Calculated properties

At the r2SCAN, from the optical spectrum level, AlNiSi in P4/nmm shows a plasma energy of the free electrons of 6.91 eV.

At the r2SCAN, from the optical spectrum level, PtLa in Cmcm shows a plasma energy of the free electrons of 5.31 eV.

At the r2SCAN+rVV10, from the optical spectrum level, Cu₂Se₃ in Fdd2 shows a plasma energy of the free electrons of 2.80 eV.

At the r2SCAN, from the optical spectrum level, IrRh₃RuV in Amm2 shows a plasma energy of the free electrons of 5.66 eV.